HSE06-D3(BJ)//r2SCAN+rVV10 gives the reaction SiH4 → SiH3* + H* (opening one of the surface's Si-Si bonds) on Si(100)-(2×1), with one H on each dimer atom (1.18 nm² cell) (remark: r2SCAN+rVV10 missed its lab check on barriers) a surface reaction barrier starting from the adsorbed state of 2.30 eV and an apparent activation energy relative to the separated reactants of 2.01 eV.

ωB97M-V//r2SCAN+rVV10 predicts that the reaction Hf-O-H* + TiCl4 → Hf-O-TiCl3* + HCl (next cycle's ligand exchange; following O-H* + HfCl4 → O-HfCl3* + HCl and then O-HfCl3* + H2O → O-HfCl2(OH)* + HCl and then O-HfCl2(OH)* + H2O → O-HfCl(OH)2* + HCl and then O-HfCl(OH)2* + H2O → O-Hf(OH)3* + HCl; the grafted Hf is bonded to one O and one OH of the surface) on hydroxylated (101) surface of α-cristobalite SiO2, 4.9 OH nm⁻², all single silanols (periodic surface cell, 1.63 nm²) (remark: r2SCAN+rVV10 missed its lab check on barriers; a lower path may exist; other bonds change too) has an activation barrier from the start of the path of 1.26 eV, a TS energy vs. separated reactants of -0.27 eV, an activation energy of the reverse reaction starting from the adsorbed products of 0.32 eV and an effective energy barrier including the desorption step (largest climb from any state to any later state) of 1.26 eV.